Calculations on Ni substituting for Pd (site 1 of 2) in TiAl3-type Pd3In in I4/mmm (1 in 24) with r2SCAN+rVV10 yield a ΔE_sub of 0.70 eV. With DFT (r2SCAN), we obtain for the intermetallic Ni3Cu2Al5(100) surface in Cmmm (4.1 Å thick layer) a density of electronic states g(E) within roughly 0.2 eV on either side of the Fermi level of 0.396 states/eV per atom. Calculations on the intermetallic AuGa(11-20) surface in P6_3/mmc (9.6 Å thick layer) with PET-MAD-S 1.6 (machine-learned potential) yield a surface energy γ of 0.79 J m⁻². With DFT (r2SCAN), we obtain for a neutral vacancy on the Mg sublattice (V_Mg) (site 2 of 3) in ordered Mg0.375Cd0.625Te in Pm (32 atoms/cell) (remark: doubtful: a missing or small moment may come from starting with too little spin, or none) an average outward relaxation of the first-neighbor shell around the defect of -0.150 Å and a maximum host-atom displacement of 0.288 Å. With DFT (r2SCAN), we obtain for intermetallic Co10Ni3Pt3 in Imm2 a ρ of 11.94 g/cm³, an avg. NN distance rNN of 2.461 Å, a lattice constant a of 7.155 Å, a b lattice parameter of 7.273 Å, a c-axis length of 7.220 Å and a mean interatomic distance between platinum and its 12 nearest neighbouring atoms of 2.587 Å. Calculations on a neutral In vacancy in Ti2Pd2InGa in P-6m2 (36-atom cell) with DFT (r2SCAN) yield a density of electronic states g(E) within roughly 0.4 eV on either side of the Fermi level of 0.646 states/eV per atom. Calculations on a (110) slab of gallium vanadium oxide Ga2V2O7 in C2/m (14.6 Å thick layer) with hybrid DFT (HSE06) yield a calculated energy gap of 0.91 eV. Calculations on the (010) surface of GaAlS3 in Pnma (7.1 Å film) with HISS yield a conduction band minimum below the vacuum level of 3.50 eV.